[r²SCAN] Mg2La2Sb2N in I4/mmm, (100) surface, 9.1 Å film: electron affinity = 3.3 eV
[HSE] InGaNAs in No. 8, (010) surface, d_slab = 5.5 Å: electron affinity = 4.1 eV
[optB86b-vdW] magnesium diiodide in No. 156, ultrathin sheet, N = 2 layers: electron affinity = 2.9 eV
[PBEsol+D3(BJ)] CsRbHOCl in No. 8, (010) surface, d_slab = 12.9 Å: electron affinity = 1.4 eV
[rVV10] Ti2Pt3Se10 in C2/m, sheet, 2 layers: electron affinity = 5.1 eV
[r²SCAN] rubidium aluminate in No. 122, (110) surface, d_slab = 15.8 Å: electron affinity = 1.3 eV
[r²SCAN] ZnSiSb2 in I-42d, (110) surface, 10.7 Å film: electron affinity = 4.5 eV
[GGA-PBEsol] Na2AgCl3 in No. 139, (001) surface, d_slab = 8.3 Å: electron affinity = 2.6 eV
[r²SCAN] zinc monoselenide in No. 136, (001) surface, d_slab = 12.0 Å: electron affinity = 3.6 eV [experiment: ZnSe (F-43m): electron affinity = 4.09 eV (approximate value)]
[HSE06@PBE] monoclinic zirconium oxide, (001) surface, d_slab = 10.4 Å: electron affinity = 2.8 eV [experiment: ZrO2 (phase not stated): electron affinity = 2.5 eV]
[r²SCAN] Ga4BP4Sb, (11-20)-oriented film, around 8 Å in thickness, indices relative to the ordered structure's axes: electron affinity = 4.3 eV
[TASK] VTe2H in No. 160, ultrathin sheet, N = 2 layers: electron affinity = 3.8 eV
[HISS] Fe2P2O7, (010) film, about 12 Å thick, with Cr for the outermost Fe: electron affinity = 2.0 eV
[HISS] Ti2TeSe6, vanadium on the tellurium site in a sheet, substituted fraction x = 1/5 (remark: doubtful): electron affinity = 6.1 eV
[r²SCAN] Hf2N2O in C2/m, (100) surface, 17.7 Å film: electron affinity = 2.6 eV
[HISS] Sr2MgS3 in No. 164, (10-10) surface, d_slab = 14.0 Å: electron affinity = 2.3 eV